According to r2SCAN+D4, monoclinic ScOI (scandium oxyiodide) (space group C2/m) has a magnetization M of 0.00 μ_B/atom.